Pnma PtSi(100) on I4mm Pb2ZrTiO6(110) [perovskite (100)] by r²SCAN+rVV10 (remark: this method failed a lab check: work of separation) → work of separation 2.01 J/m²
cubic NdHg(100)/tetragonal tellurium dioxide (100) junction by r²SCAN+rVV10 → shortest distance across 2.20 Å, interface dipole -0.05 eV
tetragonal Ga₂AsP(100) [zincblende (110)] with a tetragonal copper aluminum diselenide (110) overlayer by DFT-HSE06 (remark: not checked against measurements) → valence offset (film less substrate) -0.40 eV, conduction offset (film less substrate) 0.14 eV
orthorhombic lanthanum lutetium oxide (100)/cubic FeCo(110) junction by r²SCAN+rVV10 (remark: an idealized interface; this method failed its lab check) → inverse interface capacitance with relaxed ions -1.5 m²/F, added equivalent oxide thickness with relaxed ions -0.5 Å
hexagonal aluminum nitride (112̄0)/cubic nickel(110) junction by r²SCAN+rVV10 (remark: an idealized interface; this method failed its lab check) → inverse interface capacitance with frozen ions -1.3 m²/F, added equivalent oxide thickness with frozen ions -0.5 Å
rhombohedral GST124(0001) with a cubic hafnium oxide (111) overlayer by r²SCAN+rVV10 with HSE06 band edges → valence offset (film less substrate) -2.78 eV
monoclinic dicopper tin trisulfide (010) with a monoclinic Lu₂WO₆(001) overlayer by r²SCAN+rVV10 with HSE06 band edges → valence offset (film less substrate) -2.99 eV, conduction offset (film less substrate) 1.15 eV
amorphous alumina with a Mo₃Co overlayer by DFT-r2SCAN (remark: a learned potential made the glass; this method failed a lab check: effective work function on HfO₂) → effective work function 4.083 eV